amorphous Al3O3N, reaction Al-N + H2 → Al-H + H-N of one molecule with one Al-N bond, at one 1.85 Å bond picked as typical, with the attacked Al bonded to 2 O and 2 N, and the leaving N to 4 Al at angles of 85°, 107° and 125° to the bond, in the product
functional: r2SCAN+rVV10
remark: a learned potential made the glass; other bonds change too; the attacked bond doesn't fully break
distance between the attacked Al and the leaving N: 1.92 Å
r(Al_attacked–H_mol) for the molecule's attacking atom: 1.92 Å
distance d(H–H) between the molecule's attacking atom and the atom being transferred: 2.94 Å
distance between the leaving-group nitrogen and the transferring hydrogen: 1.04 Å